RbK2CmV2O8 [P-3m1, no. 164]
functional: DFT-r2SCAN
V–O nearest-neighbor distance: 1.65 angstrom
Cm–O nearest-neighbor distance: 2.32 angstrom
K–O nearest-neighbor distance: 2.58 angstrom
Rb–O nearest-neighbor distance: 3.08 angstrom

AuCa2Pd3Sn4 [P-4m2, no. 115]
functional: DFT-r2SCAN
Pd–Sn nearest-neighbor distance: 2.60 angstrom
Au–Sn nearest-neighbor distance: 2.70 angstrom
Ca–Sn nearest-neighbor distance: 3.45 angstrom

BeF6SnTl2 [P1, no. 1]
functional: DFT-r2SCAN
Be–F nearest-neighbor distance: 1.52 angstrom
Sn–F nearest-neighbor distance: 2.03 angstrom
Tl–F nearest-neighbor distance: 2.60 angstrom

Y3RhAu [P-1]
functional: DFT-r2SCAN
Y–Rh nearest-neighbor distance: 2.70 angstrom
Y–Au nearest-neighbor distance: 3.01 angstrom

CrRh2S4 [P4_122, no. 91]
functional: DFT-r2SCAN
Rh–S nearest-neighbor distance: 2.27 angstrom
Cr–S nearest-neighbor distance: 2.38 angstrom

BaTeO3 [P21/c]
functional: DFT-r2SCAN
Te–O nearest-neighbor distance: 1.86 angstrom
Ba–O nearest-neighbor distance: 2.66 angstrom

NaO4Os [I4_1/a, no. 88]
functional: DFT-r2SCAN
Os–O nearest-neighbor distance: 1.74 angstrom
Na–O nearest-neighbor distance: 2.44 angstrom

CaRh6Zn5 [Immm, no. 71]
functional: DFT-r2SCAN
Rh–Zn nearest-neighbor distance: 2.56 angstrom
Ca–Rh nearest-neighbor distance: 2.74 angstrom

Pd2SiSr [Cmcm, no. 63]
functional: DFT-r2SCAN
Pd–Si nearest-neighbor distance: 2.48 angstrom
Sr–Si nearest-neighbor distance: 3.17 angstrom

AuBiC2Y4 [P-6m2, no. 187]
functional: DFT-r2SCAN
Y–C nearest-neighbor distance: 2.47 angstrom
Y–Au nearest-neighbor distance: 3.03 angstrom
Y–Bi nearest-neighbor distance: 3.36 angstrom

C12H10Br2N2Zn [P-1, no. 2]
functional: r²SCAN+rVV10
H–C nearest-neighbor distance: 1.08 angstrom
nearest-neighbour C–C distance: 1.34 angstrom
N–C nearest-neighbor distance: 1.34 angstrom
N–Zn nearest-neighbor distance: 2.04 angstrom
Zn–Br nearest-neighbor distance: 2.35 angstrom

CuHfZr4 [P4/mmm, no. 123]
functional: DFT-r2SCAN
Zr–Cu nearest-neighbor distance: 2.84 angstrom
Hf–Zr nearest-neighbor distance: 3.18 angstrom

Co2GeNi [P4/mmm, no. 123]
functional: DFT-r2SCAN
nearest-neighbour Co–Co distance: 2.46 angstrom
Ni–Ge nearest-neighbor distance: 2.46 angstrom

MgHg2F6 [P42/mnm]
functional: DFT-r2SCAN
Mg–F nearest-neighbor distance: 1.99 angstrom
Hg–F nearest-neighbor distance: 2.26 angstrom

NiMn5Cl12 [C2/m]
functional: r²SCAN+U+rVV10
Ni–Cl nearest-neighbor distance: 2.43 angstrom
Mn–Cl nearest-neighbor distance: 2.53 angstrom

La2IrSn4 [Amm2]
functional: DFT-r2SCAN
Ir–Sn nearest-neighbor distance: 2.58 angstrom
nearest-neighbour Sn–Sn distance: 2.95 angstrom
La–Sn nearest-neighbor distance: 3.32 angstrom